| Crystal | Symmetry | System | Theory | Remark | Result |
|---|---|---|---|---|---|
| reaction Ru(acac)3* → Ru(acac)2* + acac* on Ru(0001) precovered with 3.8 NH per nm² | - | 1.59 nm² cell, acac: acetylacetonate | r2SCAN+rVV10//rev-vdW-DF2 | the same calculation in rev-vdW-DF2 missed its lab check on clean surfaces' barriers; the barrier may be too high, as the path starts above the reactants' lowest state; any barrier to entering the layer is left out; DFT didn't follow the whole path | transition-state level on the energy profile, with the gas-phase reactant as zero -2.16 eV |
| rhombohedral AlLaO₃ | R3̄c | Mg substitutional on Al, in its lowest form at each charge | DFT-r2SCAN | rough, as the host's stress is far from linear; not checked against measurements | trace of the relaxation volume tensor for q = -1, EF at the VBM 7.1 Å3; relaxation volume for q = -1, EF at the CBM 8.1 Å3; dΔE_f/dε for (001) in-plane biaxial strain (positive in tension), q = -1, εF = 0 at the VBM -147 meV/%; formation energy change per unit tensile strain under [100] uniaxial stress, q = -1, EF at the valence band maximum -33 meV/% |
| m-HfO₂ | - | H interstitial defect complexed with a N interstitial defect, net spin 1 μB at charge -1 and 0 μB at charge -2, in a metastable form at charge -2 | r2SCAN + one-dimensional multiphonon theory with HSE06 coupling | one charge is never the lowest (negative U); the same atoms are lower as another defect; other routes probably dominate; depends on where the coupling is taken; such values missed their lab check badly, and real capture can be far faster | direct multiphonon electron capture cross-section at room temperature, charge state -1 1.6e-19 cm² |
| Ir-Al compound IrAl | Pm3̄m | random distribution of Ir on the Al sublattice, 11.8 per 100 lattice sites, or 24% of the Al sites | DFT-PBEsol | a cell changed shape, which a film might not allow | root mean square deviation (RMSD) of atomic positions from the lattice sites 0.18 Å; largest principal strain against the perfect crystal at equal volume (in any cell, uncertain by up to 2 points) 12.2 % |
| CH₃C(CH)CH₃ on the Si-terminated (101̄2) surface of TaSi₂ | - | - | r2SCAN+rVV10//rev-vdW-DF2 | the same calculation in rev-vdW-DF2 missed its lab check | formation energy w.r.t. CH₄(g) + H₂(g) 2.86 eV |
| wurtzite GaN | P6₃mc | Ge substitutional on N, charge 0, spin 1/2, about C1 symmetry, nucleus: Ge with 4 Ga at 2.24 to 2.33 Å, part of the defect and with the most spin | DFT-HSE06 | the isotropic part lacks core polarization | principal HFCC A(⁷³Ge), smallest in magnitude 38.4 MHz; ⁷³Ge hyperfine principal value A2 (ordered by magnitude) 38.5 MHz; principal ⁷³Ge HFCC of greatest magnitude -43.6 MHz |
| solid Ga(PMe3)Cl3 | - | molecular crystal, space group P21/m, 2 formula units per primitive cell, hypothetical packing copied from the Al analogue | rev-vdW-DF2 | this method missed its lab check on differences between like compounds | vibrational zero-point energy of the vapour relative to the solid -3.0 kJ/mol |
| antiperovskite AlY₃C | - | r2SCAN structure | HSE06 + Boltzmann transport with a constant relaxation time | the same calculation in r2SCAN missed its lab check on Hall coefficients for a constant mean free path; its Fermi surface is small, so slight doping could change this greatly | weak-field ordinary Hall coefficient at 295 K -202 ×10⁻¹⁰ m³/C |